First-principles data

| Formula | Space group | Case | Method | Remark | Result |
|---|---|---|---|---|---|
| PtPI | - | sheet, +2% biaxial strain in its plane | DFT (r2SCAN) | - | ΔE vs. the undeformed cell 8.152 meV per atom; mean normal membrane stress (tension positive) 1.658 N/m |
| ordered Mg₀.₅Zn₀.₅O | Pm, monoclinic | biaxially strained by +2% in the (010) plane, cell otherwise fixed | PET-OMAD-S (machine-learned potential) | - | ΔE vs. the undeformed cell 8.008 meV per atom; avg. in-plane stress (+ = tension) 5.263 GPa |
| Y2Zr2O7 | Fd-3m | -0.8% biaxial strain in the (001) plane | PET-OMat-S+D3(BJ) (machine-learned potential) | - | ΔE vs. the undeformed cell 1.752 meV per atom; avg. in-plane stress (+ = tension) -2.732 GPa |
| Pb₂SnSeTe₂ | Imm2, orthorhombic | biaxially strained by +1.6% in the (010) plane, cell otherwise fixed | DFT (r2SCAN) | - | ΔE vs. the undeformed cell 3.999 meV per atom; avg. in-plane stress (+ = tension) 1.194 GPa |
| Mg₄HfSiO₈ | C2/m, monoclinic | ε_[010] = -2%, uniaxial | SCAN | - | ΔE vs. the undeformed cell 2.631 meV per atom; uniaxial stress (tension positive) -3.863 GPa |
| beta-Si₃N₄ | - | ε_[0001] = +1.5%, uniaxial | DFT (PBE) | - | ΔE vs. the undeformed cell 3.514 meV per atom; uniaxial stress (tension positive) 7.033 GPa |
| C15 YIr₂ | Fd3̄m, cubic | biaxially strained by +1% in the (001) plane, cell otherwise fixed | PET-MAD-S 1.6 (machine-learned potential) | - | ΔE vs. the undeformed cell 4.138 meV per atom; avg. in-plane stress (+ = tension) 3.623 GPa |
| SbSe₃ | P4/mmm, tetragonal | shear strain of +1.8% between the [001] and [100] directions | PET-OMat-S (machine-learned potential) | - | ΔE vs. the undeformed cell 0.194 meV per atom; shear stress 0.135 GPa |
| SnGe₂SiO₈ | C2/m, monoclinic | ε_biax = -1.5% in the (001) plane | MACE-MPA-0 (machine-learned potential) | - | ΔE vs. the undeformed cell 5.467 meV per atom; avg. in-plane stress (+ = tension) -5.950 GPa |
| TaNbCN | Pmm2, orthorhombic | ε_[010] = +3%, uniaxial | PET-OMat-S (machine-learned potential) | - | ΔE vs. the undeformed cell 14.15 meV per atom; uniaxial stress (tension positive) 13.77 GPa |
| Cs₂PbO₃ | Cmc2₁, orthorhombic | ε_[001] = +2%, uniaxial | PET-MAD-S 1.6 (machine-learned potential) | - | ΔE vs. the undeformed cell 2.239 meV per atom; uniaxial stress (tension positive) 1.564 GPa |
| ordered Mo₀.₂₅W₀.₇₅S₂ | Imm2, orthorhombic | ε_[001] = -1.2%, uniaxial | PBE+D3(BJ) | - | ΔE vs. the undeformed cell 1.967 meV per atom; uniaxial stress (tension positive) -2.914 GPa |
| RuRhCo₂ | C2/m, monoclinic | ε_biax = -1% in the (100) plane | PET-OMat-S (machine-learned potential) | - | ΔE vs. the undeformed cell 3.581 meV per atom; avg. in-plane stress (+ = tension) -4.696 GPa |
| CdZnSn₂O₆ | R3, rhombohedral | ε_biax = -1% in the (0001) plane | SevenNet-0 (machine-learned potential) | - | ΔE vs. the undeformed cell 2.232 meV per atom; avg. in-plane stress (+ = tension) -2.827 GPa |
| 3R-MoS2 | R3m | -0.75% biaxial strain in the (0001) plane | SevenNet-l3i5+D3(BJ) (machine-learned potential) | - | ΔE vs. the undeformed cell 1.700 meV per atom; avg. in-plane stress (+ = tension) -2.132 GPa |
| WSiC2 | P3m1 | -1% biaxial strain in the (0001) plane | PET-OMat-S (machine-learned potential) | - | ΔE vs. the undeformed cell 2.867 meV per atom; avg. in-plane stress (+ = tension) -4.045 GPa |
| As₂Se₃ | - | 2D form, +1.6% uniaxial strain along the shortest lattice vector | DFT (r2SCAN) | doubtful: it relaxed to a cell whose proportions differ from the given one's by over 8% | ΔE vs. the undeformed cell 0.228 meV per atom; uniaxial stress as force per unit width (positive for tension) 0.082 N/m |
| cubic CaF₂ | - | ε_[110] = -0.75%, uniaxial | PBE+D3(BJ) | - | ΔE vs. the undeformed cell 0.388 meV per atom; uniaxial stress (tension positive) -0.699 GPa |
| AuCuSn₂ | P3m1, trigonal | ε_[0001] = +1%, uniaxial | DFT (PBEsol) | doubtful | ΔE vs. the undeformed cell 0.920 meV per atom; uniaxial stress (tension positive) 1.446 GPa |
| TiSiC₂ | P3m1, trigonal | ε_biax = +2.4% in the (0001) plane | PET-OMAD-S (machine-learned potential) | - | ΔE vs. the undeformed cell 11.10 meV per atom; avg. in-plane stress (+ = tension) 5.944 GPa |
| RhCuAl₄ | I422, tetragonal | +2% uniaxial deformation along [110], cell otherwise fixed | MACE-MPA-0 (machine-learned potential) | - | ΔE vs. the undeformed cell 4.222 meV per atom; uniaxial stress (tension positive) 4.345 GPa |
| LiInO₂ | P4/nmm, tetragonal | ε_biax = +0.75% in the (001) plane | PBE+D3(BJ) | - | ΔE vs. the undeformed cell 0.469 meV per atom; avg. in-plane stress (+ = tension) 1.200 GPa |
| Zr2WMoN4 | Cm | +1% biaxial strain in the (001) plane, other dimensions held | PET-OMAD-S (machine-learned potential) | - | ΔE vs. the undeformed cell 4.663 meV per atom; avg. in-plane stress (+ = tension) 6.631 GPa |
| Ca₅CdO₆ | Cm, monoclinic | ε_[100] = +0.75%, uniaxial | PET-OMAD-S (machine-learned potential) | - | ΔE vs. the undeformed cell 0.338 meV per atom; uniaxial stress (tension positive) 0.915 GPa |
| Cu₅NiSn₂ | Amm2, orthorhombic | ε_biax = -2% in the (010) plane | DFT (PBEsol) | doubtful | ΔE vs. the undeformed cell 4.870 meV per atom |
| InGaPSb | P3m1, trigonal | ε_biax = +1.2% in the (0001) plane | PBE+D3(BJ) | - | ΔE vs. the undeformed cell 2.745 meV per atom; avg. in-plane stress (+ = tension) 1.510 GPa |
| ordered Cd₀.₅Zn₀.₅O | P3m1, trigonal | ε_biax = +0.5% in the (0001) plane | HSEsol | doubtful: it includes the strain energy of another functional's geometry | ΔE vs. the undeformed cell 3.067 meV per atom |
| ordered Ge₀.₅Si₀.₅O₂ | P2, monoclinic | ε_[001] = -1.5%, uniaxial | DFT (PBEsol) | - | ΔE vs. the undeformed cell 0.481 meV per atom; uniaxial stress (tension positive) -0.849 GPa |
| CsPt₂Se₃ | R3̄m, rhombohedral | ε_biax = +1% in the (0001) plane | DFT-LDA | - | ΔE vs. the undeformed cell 1.423 meV per atom; avg. in-plane stress (+ = tension) 0.863 GPa |
| TaMo₅ | P2/m, monoclinic | ε_[010] = +1.5%, uniaxial | SevenNet-l3i5 (machine-learned potential) | - | ΔE vs. the undeformed cell 1.565 meV per atom; uniaxial stress (tension positive) 2.055 GPa |
| TaNbO5 | Pm | +2.4% biaxial strain in the (001) plane | DFT (PBEsol) | - | ΔE vs. the undeformed cell 22.46 meV per atom; avg. in-plane stress (+ = tension) 10.65 GPa |
| Cd2HgTe3 | P3m1 | +2.25% shear strain between [1-100] and [11-20] | MACE-MPA-0 (machine-learned potential) | - | ΔE vs. the undeformed cell 0.869 meV per atom; shear stress 0.336 GPa |